Calculated properties

Task: estimate the DD-r2SCAN result for W on Hf's site in HfO2 (space group Pca21) (net spin 1 μB at charge +1 and 2 μB at charge 0).
Answer: mass-weighted displacement ΔQ between the charge states (+1/0) 1.68 amu^½ Å and largest displacement of an atom between the charge states (+1/0) 0.11 Å

Q: What does HSE06 hybrid DFT give for the (F_O + H_i) complex in alpha-Al2O3 (space group R-3c, #167) (net spin 1 μB at charge +1 and 0 μB at charge 0) (remark: one charge is never the lowest (negative U))?
A: The mass-weighted displacement ΔQ between the charge states (+1/0) is 4.13 amu^½ Å and the largest displacement of an atom between the charge states (+1/0) is 1.21 Å.

Q: What does HSE06 hybrid DFT give for a Sb_N center in w-AlN (net spin 1 μB at charge +5 and 0 μB at charge +4, in a metastable form at charge +4) (remark: one charge is never the lowest (negative U); the spin is unsure; an unsure charge correction)?
A: The mass-weighted displacement ΔQ between the charge states (+5/+4) is 6.58 amu^½ Å and the largest displacement of an atom between the charge states (+5/+4) is 0.59 Å.

Q: What does HISS give for a Tc_Zr center in monoclinic ZrO2 (net spin 1 μB at charge +2 and 2 μB at charge +1)?
A: The mass-weighted displacement ΔQ between the charge states (+2/+1) is 2.20 amu^½ Å and the largest displacement of an atom between the charge states (+2/+1) is 0.14 Å.

Task: estimate the HISS result for a Na_In center in bixbyite In2O3 (space group Ia-3, #206) (on the In site with 6 O neighbours at a mean 2.18 Å, net spin 1 μB at charge -1 and 0 μB at charge -2) (remark: one charge is never the lowest (negative U)).
Answer: mass-weighted displacement ΔQ between the charge states (-1/-2) 3.36 amu^½ Å and largest displacement of an atom between the charge states (-1/-2) 0.19 Å

Q: What does HSE06 hybrid DFT give for Sc on Si's site next to interstitial C in 4H-SiC (space group P63mc) (on the quasi-cubic site of Si, net spin 0 μB at charge +3 and 1 μB at charge +2) (remark: the same atoms are lower as another defect; one charge is never the lowest (negative U); an unsure charge correction)?
A: The mass-weighted displacement ΔQ between the charge states (+3/+2) is 0.89 amu^½ Å and the largest displacement of an atom between the charge states (+3/+2) is 0.08 Å.

Q: What does DD-r2SCAN give for S on O's site next to a vacancy of Ga in β-Ga2O3 (space group C2/m) (on the Ga site with 4 O neighbours at a mean 1.84 Å and the O site with 3 Ga neighbours at a mean 1.91 Å, net spin 0 μB at charge -1 and 1 μB at charge -2, in a metastable form at charge -1) (remark: the same atoms are lower as another defect; one charge is never the lowest (negative U))?
A: The mass-weighted displacement ΔQ between the charge states (-1/-2) is 5.24 amu^½ Å and the largest displacement of an atom between the charge states (-1/-2) is 0.79 Å.

Q: What does DD-r2SCAN give for Mg on Hf's site next to interstitial H in HfZrO4 (space group Pc) (net spin 1 μB at charge 0 and 0 μB at charge -1, in a metastable form at charge 0) (remark: one charge is never the lowest (negative U))?
A: The mass-weighted displacement ΔQ between the charge states (0/-1) is 3.97 amu^½ Å and the largest displacement of an atom between the charge states (0/-1) is 0.58 Å.